Simulation summary

Q: What does r2SCAN+rVV10 give for PbAg2Cs3Cl9 (space group P-3m1, No. 164)?
A: The average Bader volume per Cs atom is 37.1 Å³, the average Bader volume per Ag atom is 16.4 Å³, the average Bader volume per Pb atom is 19.8 Å³ and the average Bader volume per Cl atom is 29.8 Å³.

Q: What does DFT-r2SCAN give for Zn6Nd2Ge3 (space group P-62m, No. 189)?
A: The average Bader volume per Nd atom is 20.6 Å³, the average Bader volume per Zn atom is 15.9 Å³ and the average Bader volume per Ge atom is 22.5 Å³.